BaPd4In2 (space group I4/mcm)
functional: DFT-r2SCAN
d_NN(Pd–In): 2.78 Å
d_NN(Ba–Pd): 3.27 Å

Zr₂CuAs₃ (space group P-4m2)
functional: DFT-r2SCAN
average imaginary part of the interband relative permittivity (800–2500 nm): 26

KCrSeS (space group R3m)
functional: DFT-HSE06
theoretical minimum direct band gap: 2.50 eV

Ta₂Ru₅GaB₂ (space group P4/mbm)
functional: DFT-r2SCAN
Im ε_inter at ħω = 0.5 eV: 38
Im ε_inter at ħω = 0.75 eV: 14
Im ε_inter at ħω = 1 eV: 11
Im ε_inter at ħω = 1.25 eV: 14
Im ε_inter at ħω = 1.5 eV: 18
Im ε_inter at ħω = 2 eV: 23